Computed values

| crystal | space group | system | theory | remark | result |
|---|---|---|---|---|---|
| gas-phase dissociative electron attachment e⁻ + GaH(NEtMe) → GaH⁻ + NEtMe | - | - | B2GP-PLYP-D3(BJ)//ωB97X-D3(BJ) | not checked against measurements | thermochemical threshold energy at 0 K 1.65 eV |
| tetragonal LaPt2Si2 | P4/nmm | r2SCAN structure | HSE06 + Boltzmann transport with a constant relaxation time | the same calculation in r2SCAN missed its lab check on Hall coefficients for a constant mean free path; the mean Hall coefficient's sign depends on the scattering that is assumed; so anisotropic that a polycrystal's value can lie far from the mean | ordinary weak-field Hall coefficient at 295 K (negative if electron-like) (field along a) 1.38 ×10⁻¹⁰ m³/C; ordinary weak-field Hall coefficient at 295 K (negative if electron-like) (field along c) -0.682 ×10⁻¹⁰ m³/C; ordinary weak-field Hall coefficient at 295 K (negative if electron-like) (averaged over directions) 0.695 ×10⁻¹⁰ m³/C |
| the gas-phase dissociative electron attachment e⁻ + Pd(allyl)F → Pd(allyl) + F⁻ | - | - | PBE0-D3(BJ)//ωB97X-D3(BJ) | not checked against measurements | thermochemical threshold energy at 0 K 1.11 eV |
| amorphous SiO2 with 4.1 OH per nm² | - | reaction O-H* + Ru(EtCp)2 → O-Ru(EtCp)* + EtCpH (Ru(EtCp)2 = bis(ethylcyclopentadienyl)ruthenium) at a full inhibitor layer of (dimethylamino)trimethylsilane (bound by SiMe3(NMe2) + H* → SiC3H9* + C2H7N; 2.8 per nm²), 1.45 nm² cell | HSE06-D3(BJ)//r2SCAN+rVV10 | not checked against measurements; a higher saddle may lie on the way; an unconfirmed saddle; one patch of a glass that a learned potential made; the slab has a lower form | transition-state energy (relative to the separated reactants) 3.78 eV; activation barrier (from the adsorbed state) 4.47 eV |
| adsorbed MoOCl4 on clean Pnma NiSi(010), with b the shortest cell edge | - | coverage 0.89 per nm², intact | rev-vdW-DF2 | not checked against measurements; may include a relaxation of the slab itself; the thin slab distorts; the surface is metastable, as it has a lower form; at best metastable, as a reacted form is lower in r2SCAN+rVV10 | adsorption energy (negative if bound) -3.71 eV |
| adlayer of Cp on Al/Ir-terminated IrAl(110) | - | 1.02 nm² cell | RPBE//rev-vdW-DF2 | not checked against measurements | mean formation energy per adsorbate (1.0 per nm², against CH4(g) and H2(g)) 6.36 eV; mean formation energy per adsorbate (2.0 per nm², against CH4(g) and H2(g)) 6.44 eV; mean formation energy per adsorbate (3.9 per nm², against CH4(g) and H2(g)) 6.94 eV |
| gaseous HfF2Cl | - | name: chlorodifluorohafnium | ωB97M-V//ωB97X-D3(BJ) | - | change in the cation's energy on relaxing from the neutral's geometry -0.29 eV; change in the anion's energy on relaxing from the neutral's geometry -0.02 eV |
| monoclinic ScAl7N8 | Cm | Mo substituting for Sc (Mo_Sc), an ordered alloy, in the growth that favours it most, with chemical potentials relative to the elements of -0.07 eV for Mo and -3.33 eV for Sc | r2SCAN with HSE06 band edges | the host itself is unstable; the chemical potentials are unsure; an unsure finite-size correction; not checked against measurements | formation energy with Fermi level at valence band top (charge +3) -5.45 eV; formation energy with Fermi level at valence band top (charge -3) 18.01 eV |